Simulation summary

With LDA, we obtain for Zn$_3$Sn$_5$O$_8$ [#99] a m$_e$* of 0.74 m0. With r²SCAN, we obtain for a neutral vacant Sc site in scandium arsenide [#194] (32-atom cell) a mean radial displacement of the defect's first coordination shell (positive outward) of 0.031 Å and a maximum atomic displacement in the host lattice of 0.124 Å. With r2SCAN+rVV10, we obtain for the (110) facet of Co$_2$ZnGe [#123] (8.0 Å film) a workfunction of 4.91 eV. With vdW-DF2, we obtain for a slab cut parallel to the (110) plane of Ba$_4$Mg$_5$Y (about 12 Å thick (on the ordered crystal's own axes), with La for the outermost Ba) a N(E) within ~0.2 eV of E$_F$ of 1.168 states/eV per atom. With r2SCAN+rVV10, we obtain for Ge replacing In (6-fold site) in inverse spinel magnesium indium oxide [#74] (1 in 8) (remark: doubtful: it includes the strain energy of another functional's geometry) a substitution energy of 0.80 eV. With HSE06, we obtain for a neutral vacant Co site in Fe$_3$Co$_4$Pt [#139] (32-atom cell) a N(E) within ~0.4 eV of E$_F$ of 0.364 states/eV per atom, a spin polarization near E$_F$ of -42.94 %, a net spin magnetization integrated over the cell of 66.13 Bohr magnetons and a highest spin moment of any atom of 3.437 Bohr magnetons. With r²SCAN, we obtain for Ru substituting for Ti in TiBiAl2O6 [R3] (1 in 4) a cell parameter a of 5.186 Å, a lattice parameter c of 13.36 Å, an average of the 6 shortest interatomic distances from the doping site of 2.159 Å and a change in average atomic volume of 0.420 %. With rev-vdW-DF2, we obtain for the (100) facet of Pd$_7$SnGe$_2$ [#139] (8.0 Å film) a computed E$_g$ of 0.00 eV.